A freestanding 0.8 nm thick membrane with (100) surface orientation, made of copper dialuminide (CuAl2) (I4/mcm, No. 140) (ordered hydrogen adsorption at 3.5 atoms/nm² on the upper face of a slab of 8 atomic planes, each side ending in Al initially 1.09 Å from the Al plane beneath, conduction along [001] at 300 K, decomposed by atomic-sphere weights) was studied in DFT-r2SCAN, where its share of the ballistic conductance (layer 6 from the top, Cu) equals 22.5 %, its share of the ballistic conductance (layer 7 from the top, Al) equals 9.7 % and its share of the ballistic conductance (layer 8 from the top, Al) equals 8.8 %.